Calculated properties

GeWO₅ (space group I4mm) was studied in revTPSS, where its calculated minimum direct band gap equals 2.309 eV. cadmoselite (CdSe) was studied in PBE0, where its calculated minimum direct band gap equals 1.915 eV. Measurements on CdSe (P63mc) find a band gap of 1.74 eV (300 K). Within HSE06@PBE, a free-standing 2D crystal of ordered W₀.₅Mo₀.₅Se₂ (-0.8% in-plane biaxial strain) is found to have a calculated minimum direct band gap of 2.043 eV. Within GW (G0W0 from PBE), ordered Hf₀.₅Ti₀.₅O₂ (space group I4̄m2) (biaxially strained by -2.4% in the (001) plane) is found to have a calculated minimum direct band gap of 4.460 eV.